First-principles data

solid Tl(diglyme)(hfac) (Pnma molecular crystal, 4 f.u. per primitive cell) was studied in rev-vdW-DF2, where its Tl-O bond length (avg.) equals 2.765 angstrom, its shortest F···F contact between neighboring molecules equals 2.73 angstrom, its smallest intermolecular F–H separation equals 2.52 angstrom, its shortest H···H contact between neighboring molecules equals 2.33 angstrom and its smallest intermolecular Tl–C separation equals 3.46 angstrom.